With HSE06, we obtain for the Mg_{Si}-Al_{Si} associate in alpha-quartz SiO2 in P3_221, No. 154 a spin magnetic moment in the -1 charge state of 0 μB and a spin magnetic moment in the -2 charge state of 1 μB. Calculations on a tetragonal CuBaTeF(101) slab in P4/nmm, No. 129 (Te termination above CuF, from the bulk band edges) with HSE06 yield an electron affinity χ of 2.55 eV. Calculations on a disordered solid solution of Pb0.378Mg0.622Se in Fm-3m, No. 225 with r2SCAN+rVV10 yield an average volume per atom of 23.8 Å³ per atom. With r2SCAN, we obtain for the Ge_{Al}-F_{O} associate in α-Al2O3 (remark: some electrons of F_O–Ge_Al(-3) may be the host's own) an E_bind (positive if bound) for (F_{O}-Ge_{Al})^3- formed from F_{O}^- + Ge_{Al}^2- of 2.25 eV. With r2SCAN+rVV10 with HSE06 band edges, we obtain for a Vac_{K} center in rhombohedral BiKS2 in R-3m, No. 166 (in the growth regime where the defect forms most readily) an E_f(q = +3, E_F = E_VBM) of -1.39 eV and an E_f(q = -1, E_F = E_VBM) of 1.38 eV. Calculations on a hexagonal Fe4GdB(10-10) slab in P6/mmm, No. 191 (Gd2Fe2 termination above FeB) with r2SCAN yield a WF of 3.58 eV. With r2SCAN+rVV10, we obtain for the (21-30) surface of wurtzite MgTe in P63mc (ending in MgTe over MgTe, from the bulk band edges) an electron affinity χ of 2.99 eV. With r2SCAN, we obtain for a self-trapped hole in Ti3W(PO4)6 in R3 a polaron stabilization energy of 0.74 eV, a level position above the VBM of 1.85 eV and an energy cost of the lattice distortion of 1.11 eV.